compound, system, method, remark, ¹¹⁵In quadrupole coupling C_Q (eQV_zz/h) [MHz]
amorphous InGaZnO4 of low density (5.53 g/cm³), "In atom (bonded to 6 O; 3.50 Å from the defect) at an O vacancy (charge 0; the missing O was bonded to 3 In and 1 Ga; nearest metals In at 1.7 Å, Ga at 1.8 Å, In at 2.4 Å, In at 2.6 Å and Zn at 3.3 Å)", LAK on r2SCAN geometries, "such values missed their lab check, which had only other elements; a learned potential made the glass; the sign means little, as η is near 1", -203